First-principles data

crystal & space group & case & method & remark & phonon thermal conductivity at 300 K with the defect's mass mismatch but unchanged force constants [W/(m K)] & κ_L (300 K, defect IFC perturbation only) [W/(m K)] \\
\hline
3C-silicon carbide & F-43m, no. 216 & substitutional ruthenium impurity at the carbon site (RuC), with 1 × 10²⁰ cm⁻³ of charge-neutral defects & HSE06 (partly with r²SCAN force constants) + T-matrix and Boltzmann transport & the same calculation in r2SCAN missed its lab check; may not be converged in the phonon mesh; from a small supercell, whose images affect the defect strongly & 212 & 278 \\